In2Ga6Te3Se5 in No. 156 by HSE06@PBE => computed minimum direct band gap 1.058 eV
Ge2Sb2S5 in No. 8 by PET-MAD-S 1.6 (machine-learned potential) => formation energy from the elements -0.22 eV/atom